Calculated properties

With DFT-PBEsol, we obtain for SnPb5Ge6Si8 (No. 6) (remark: doubtful: it includes the strain energy of another functional's geometry) a ΔE_mix vs. Cm Sn3Ge3Si4 and Cm Pb3Ge3Si4 of 0.306 meV per atom.